| Compound | System | Theory | Remark | ETS relative to the separated reactants [eV] | Energy barrier with respect to the adsorbed state [eV] | Shift of the transition-state energy by the inhibitor, inhibited less uninhibited surface, each at its best site [eV] |
|---|---|---|---|---|---|---|
| a-HfO₂ slab with 6.7 surface OH per nm² | reaction O-H* + HfCpCl3 → O-Hf(C5H5)Cl2* + HCl (HfCpCl3 = trichloro(cyclopentadienyl)hafnium) at a full inhibitor layer of butanethiol (bound by BuSH + OH* → C4H9S* + H2O; 3.3 per nm²), slab cell with a surface area of 1.19 nm² | ωB97M-V//r2SCAN+rVV10 | not checked against measurements; from a constrained structure, not a true saddle; one patch of a glass that a learned potential made | -0.50 | 1.07 | 0.67 |